HSE06 gives interstitial Ag in wurtzite GaN (space group P63mc) (charge +2, spin 1/2, about Cs symmetry, nucleus: Ga with 4 N at 1.94 to 1.96 Å, 2.68 Å from the atom with the most spin) a quadrupole coupling eQVzz/h of ⁶⁹Ga of -3.14 MHz, a field-gradient asymmetry η of 0.19, a net spin on the atom (in its Voronoi cell) of -0.003 electrons, a net s spin on the atom (in its PAW sphere) of -0.001 electrons, a net p spin on the atom (in its PAW sphere) of -0.004 electrons and a net d spin on the atom (in its PAW sphere) of 0.001 electrons. DD-PBE0 on HSE06 geometries predicts that a Ti–H defect pair (Ti_Ga–H_i) in β-Ga2O3 (space group C2/m) (charge +1, spin 1/2, on the Ga site with 6 O at a mean 2.00 Å, about C1 symmetry, nucleus: Ga with 6 O at 1.92 to 2.13 Å, 3.19 Å from the atom with the most spin) has a quadrupole coupling eQVzz/h of ⁶⁹Ga of 19.6 MHz and a net spin on the atom (in its Voronoi cell) of 0.003 electrons.